Simulation summary

* LaGa2 [P6/mmm], +2% uniaxial strain along [1-100], other dimensions held: HSE06 calculated band gap 0.00 eV; vs experiment: unstrained LaGa2 (P6/mmm): band gap = 0 eV (a metal, no gap)
* CsKMoOF5 [#44], (010)-plane biaxial strain: -2%: r2SCAN magnetic moment 0.11 μB per atom